DFT results

Compound & System & Theory & Remark & Result \\
\hline
α-cristobalite SiO2(101) with 4.9 F per nm² & etch step (*O)SiF3 + ClF3(g) → *OClF2 + SiF4(g) (ClF3 breaking the last Si-O back bond; once the site has reacted with 2 HF), 1.63 nm² cell & HSE06-D3(BJ)//r2SCAN+rVV10 & other bonds change too & theoretical E$_{LUMO}$ − E$_{HOMO}$ of the reacted thin slab (surface states counted, any gas product removed) 5.35 eV; top of the slab's occupied states relative to vacuum at the end of the step, with any evolved gas removed -10.02 eV; position of the slab's lowest empty electronic level after the step and loss of any gaseous product (vacuum level set to zero) -4.67 eV \\
pristine In$_{0.5}$Ga$_{0.5}$As(110) & etch step *InCl + HCl(g) → *InCl-Cl + H (on 1 As) (HCl splitting its H-Cl bond; once the site has reacted with 1 HCl), 1.46 nm² cell & HSE06-D3(BJ)//r2SCAN+rVV10 & its k-points omit Γ, so the gap may be too wide; the alloy is an ordered stand-in; the saddle covers only a later part of the step & theoretical band gap of the thin slab at the transition state, including surface states 2.02 eV \\
monoclinic ZrO$_{2}$($\bar{1}$11) hydroxylated to 4.5 bridging OH/nm² & reaction O-H* + Si2Cl6 → O-Si(SiCl3)Cl2* + HCl (first ligand exchange; SiCl3 = trichlorosilyl), 1.33 nm² cell & HSE06-D3(BJ)//r2SCAN+rVV10 & - & theoretical HOMO–LUMO gap of the thin slab before reaction (including surface states) 5.54 eV; slab HOMO energy vs. vacuum before reaction -7.23 eV; slab ε$_{LUMO}$ referenced to the vacuum level (before reaction) -1.69 eV; theoretical electronic gap of the thin slab model with its surface states following the reaction and release of any volatile product 4.88 eV; highest occupied orbital energy E$_{HOMO}$ of the reacted slab (vacuum level at zero, any gaseous product desorbed) -7.49 eV; slab ε$_{LUMO}$ referenced to the vacuum level (after the step, any evolved gas removed) -2.61 eV \\
clean bixbyite In$_{2}$O$_{3}$(111) surface & etch step F2(g) → F (on 1 In and 1 O) + F (on 2 In), with the surface's In-O parted (F2 breaking its F-F bond), 1.78 nm² cell & HSE06-D3(BJ)//r2SCAN+rVV10 & - & theoretical HOMO–LUMO gap of the thin slab before the step, including surface states 2.35 eV; slab HOMO energy vs. vacuum before the reaction step -7.22 eV; position of the slab's lowest empty level prior to reaction, with the vacuum level set to zero -4.87 eV; theoretical E$_{gap}$ (thin slab, incl. surface states, products adsorbed) 2.37 eV \\
clean GaP(110) & reaction Te(C2H5)2(g) → TeC2H5* + C2H5* (dissociative adsorption; TeC2H5 goes to the Ga atom and C2H5 to the P atom) at two bonded surface atoms (bare Ga and bare P), 1.25 nm² cell & r2SCAN+rVV10 & its k-points omit Γ, so the gap may be too wide & theoretical HOMO–LUMO gap of the thin slab before reaction (including surface states) 1.87 eV; theoretical thin-slab band gap including surface states at the transition state 1.30 eV; theoretical energy gap of the thin slab including surface states with the products bound to the surface 1.24 eV \\
(100) silicon with a 2×1 dimer reconstruction and every dimer atom singly F-terminated & etch step F2(g) → F (on a further Si) + F (on the site's own Sn and its neighbour Si), with the surface's Sn-Si parted (the first reaction of F2 near the Sn-Si back bond of (*Si)2(*SiF)SnF; Sn in place of the reacting Si atom), 1.18 nm² cell & HSE06-D3(BJ)//r2SCAN+rVV10 & its k-points omit Γ, so the gap may be too wide & theoretical HOMO–LUMO gap of the thin slab before the step, including surface states 1.83 eV; slab HOMO energy vs. vacuum before the reaction step -7.21 eV; position of the slab's lowest empty level prior to reaction, with the vacuum level set to zero -5.38 eV; theoretical E$_{gap}$ (thin slab, incl. surface states, products adsorbed) 1.51 eV \\
InP(110) (clean surface) & reaction Si2H6(g) → SiH3* + SiH3* (dissociative adsorption; SiH3 goes to the In atom and SiH3 to the P atom) at two bonded surface atoms (bare In and bare P), 1.47 nm² cell & HSE06-D3(BJ)//r2SCAN+rVV10 & its k-points omit Γ, so the gap may be too wide & theoretical HOMO–LUMO gap of the thin slab before reaction (including surface states) 2.37 eV; slab HOMO energy vs. vacuum before reaction -5.83 eV; slab ε$_{LUMO}$ referenced to the vacuum level (before reaction) -3.46 eV; theoretical electronic gap of the thin slab model with its surface states following the reaction and release of any volatile product 2.44 eV; highest occupied orbital energy E$_{HOMO}$ of the reacted slab (vacuum level at zero, any gaseous product desorbed) -5.84 eV; slab ε$_{LUMO}$ referenced to the vacuum level (after the step, any evolved gas removed) -3.39 eV \\
amorphous Si3N4 with 4.3 NH2 and 4.3 NH per nm² & etch step (*N)2(*NH)Si(OH) + H2O(g) + H2O(g) → (*N)2Si(OH)2···*NH2 + H2O(g) (H2O adding across the Si-N back bond (to *NH), with a second H2O as the proton's relay), at the Si that starts bonded to O at 1.64, N at 1.71, N at 1.79 and N at 1.86 Å, 1.16 nm² cell & HSE06-D3(BJ)//r2SCAN+rVV10 & one patch of a glass that a learned potential made; one site of one small amorphous model; the surface is metastable, as it has a lower form & theoretical HOMO–LUMO gap of the thin slab before the step, including surface states 4.48 eV; slab HOMO energy vs. vacuum before the reaction step -5.35 eV; position of the slab's lowest empty level prior to reaction, with the vacuum level set to zero -0.87 eV \\
hydrogen-terminated Si(001)-2×1 surface with an in-plane strain of −3.0% & neutral N atom on Si's site, 2.22 nm² cell & HSE06-D3(BJ)//r2SCAN+rVV10 & includes a rearrangement of the surface; its k-points omit Γ, so the gap may be too wide & theoretical gap of the thin slab with its surface states (with N in the fourth atomic layer (between the dimer rows)) 1.27 eV; highest occupied level of the slab (with N in the fourth atomic layer (between the dimer rows), relative to vacuum) -5.06 eV; lowest unoccupied level of the slab (with N in the fourth atomic layer (between the dimer rows), relative to vacuum) -3.79 eV; theoretical gap between the highest occupied and lowest unoccupied slab levels, with N in the sixth atomic layer 1.10 eV; highest occupied level of the slab (with N in the sixth atomic layer, relative to vacuum) -4.85 eV; lowest unoccupied level of the slab (with N in the sixth atomic layer, relative to vacuum) -3.75 eV \\
amorphous Si$_{2}$N$_{2}$O with NH$_{2}$, OH and NH surface densities of 1.7, 3.4 and 3.4 nm⁻², respectively & etch step (*N)(*O)2Si(NH2) + HCl(g) → (*N)(*O)SiCl(NH2) + *OH (HCl breaking the Si-O back bond), at the Si that starts bonded to O at 1.63, O at 1.64, N at 1.71 and N at 1.72 Å, whose 1.63 Å bond breaks, 1.18 nm² cell & HSE06-D3(BJ)//r2SCAN+rVV10 & its edge-sharing tetrahedra may be unusually reactive; one patch of a glass that a learned potential made; one site of one small amorphous model; the surface is metastable, as it has a lower form & theoretical E$_{gap}$ (thin slab, incl. surface states, products adsorbed) 5.31 eV \\
Si0.5Ge0.5(100)-(2×1), with one H on each dimer atom & etch step (*Ge)(*GeH)(*Si)SiH + F2(g) → (*Ge)(*GeH)SiHF + *SiF (F2 breaking the Si-Si back bond), at the Si that starts bonded to H at 1.49, Si at 2.36, Ge at 2.40 and Ge at 2.45 Å, whose 2.36 Å bond breaks, 1.22 nm² cell & r2SCAN+rVV10 & its k-points omit Γ, so the gap may be too wide; one random arrangement of the alloy & theoretical HOMO–LUMO gap of the thin slab before the step, including surface states 1.68 eV; theoretical E$_{LUMO}$ − E$_{HOMO}$ of the reacted thin slab (surface states counted, any gas product removed) 1.75 eV \\
Ge(100)-(2×1), with one OH and one H on each dimer, and every OH on the same side of the row & etch step (*Ge)2(*GeH)Ge(OH) + H2O(g) → (*Ge)2Ge(OH)2 + *GeH2 (H2O breaking the Ge-Ge dimer bond), at the Ge that starts bonded to O at 1.80, Ge at 2.44, Ge at 2.45 and Ge at 2.51 Å, whose 2.51 Å bond breaks, 1.28 nm² cell & HSE06-D3(BJ)//r2SCAN+rVV10 & its k-points omit Γ, so the gap may be too wide & theoretical HOMO–LUMO gap of the thin slab before the step, including surface states 1.77 eV; slab HOMO energy vs. vacuum before the reaction step -5.32 eV; position of the slab's lowest empty level prior to reaction, with the vacuum level set to zero -3.55 eV; theoretical E$_{gap}$ (thin slab, incl. surface states, products adsorbed) 1.84 eV \\
fluorinated ZnO(10$\bar{1}$0) (wurtzite) with an F coverage of 11.9 nm⁻² & etch step *ZnF + *O + HF(g) + HF(g) → *ZnF-F + *O-H + HF(g), where F is shared with Zn and Zn (HF splitting its H-F bond over ZnF and O, with a second HF as the proton's relay), at a site with one Zn that starts bonded to O at 1.88, O at 1.93, O at 1.99 and F at 2.05 Å, 1.34 nm² cell & r2SCAN+rVV10 & the surface is metastable, as it has a lower form & theoretical HOMO–LUMO gap of the thin slab before the step, including surface states 1.75 eV; theoretical E$_{LUMO}$ − E$_{HOMO}$ of the reacted thin slab (surface states counted, any gas product removed) 1.69 eV \\
hydroxylated α-Al2O3(0001), with 15.3 bridging OH per nm² & reaction O-AlMeCl* + O → O-AlCl(CH2)* + OH (hydrogen abstraction by a radical; following O-H* + AlMe2Cl → O-AlMeCl* + CH4; the grafted Al is bonded to one O and two OH of the surface), 1.37 nm² cell & HSE06-D3(BJ)//r2SCAN+rVV10 & - & theoretical HOMO–LUMO gap of the thin slab before reaction (including surface states) 5.56 eV; slab HOMO energy vs. vacuum before reaction -6.86 eV; slab ε$_{LUMO}$ referenced to the vacuum level (before reaction) -1.30 eV; theoretical thin-slab band gap including surface states at the transition state 2.59 eV; theoretical electronic gap of the thin slab model with its surface states following the reaction and release of any volatile product 3.65 eV; highest occupied orbital energy E$_{HOMO}$ of the reacted slab (vacuum level at zero, any gaseous product desorbed) -6.16 eV \\
clean β-Ga$_{2}$O$_{3}$(010) surface & etch step *OH + *OH → *O + H2O(g) (H2O forming from OH and a neighbouring OH; once the site has reacted with 2 HCl), 1.37 nm² cell & HSE06-D3(BJ)//r2SCAN+rVV10 & the surface is metastable, as it has a lower form & theoretical E$_{LUMO}$ − E$_{HOMO}$ of the reacted thin slab (surface states counted, any gas product removed) 3.04 eV; top of the slab's occupied states relative to vacuum at the end of the step, with any evolved gas removed -7.18 eV; position of the slab's lowest empty electronic level after the step and loss of any gaseous product (vacuum level set to zero) -4.15 eV \\